First-principles data

Q: What does DFT (PBEsol) give for the tantalum nickel silicide Ta3NiSi4 in Pm, No. 6 ((001) in-plane biaxial strain of -3%)?
A: The energy relative to the unstrained cell is 17.29 meV/atom and the mean in-plane stress, positive in tension is -6.776 GPa.